Calculated properties

[rVV10] ScAuBrI3 (P1): directionally averaged hole effective mass (harmonic mean) = 0.979 m0
[LDA] Zr2Ti2IrCu (P4/mmm): density of states within about 0.2 eV of the Fermi energy = 0.618 states/eV per atom